Simulation summary

Q: What does PBE0 give for LuGaAl2O6 in R3?
A: The calculated largest Eg near the Fermi energy is 6.912 eV and the calculated energy gap between occupied and unoccupied states is 6.912 eV.

Q: What does LDA give for a (110)-oriented slab of PtFe intermetallic (approximately 8 Å thick)?
A: The calculated band gap is 0.00 eV.

Task: estimate the LDA result for the (110) facet of chalcopyrite CuInSe2 in I-42d (d_slab = 12.2 Å).
Answer: E_vac − E_CBM 4.70 eV
Experiment gives CuInSe2 (chalcopyrite, I-42d) an electron affinity of 4.58 eV (300 K).

Q: What does rev-vdW-DF2 give for a 2D sheet of 2H-WTe2 in P63/mmc (1-layer-thick film)?
A: The calculated lowest direct band-gap energy E_dir is 1.123 eV.